Computed values

At the LDA level, monoclinic (P21/c) ZrO2 with Y on 3.12% of cation sites and H on 1.56% of anion sites (stress-free, Zr31YO63H SQS supercell, one configuration) (remark: not checked against measurements) shows a short lattice constant of the pseudocubic cell of 5.096 Å, a second-longest pseudocubic lattice parameter of 5.181 Å and a longest pseudocubic lattice constant of 5.251 Å.